Crystal & Case & Theory & Remark & Net Bader charge per area of the lower Ir [e/nm²] & Net Bader charge per area of the upper TiSi2 [e/nm²] \\
\hline
fcc Ir(111) / C54 TiSi2(001) junction & listed from the bottom up, matched at 3:1 surface cells, strained by up to 0.7%, close-packed rows parallel, with a the shortest axis and c the longest & r2SCAN & an idealized interface & -9.1 & 9.1 \\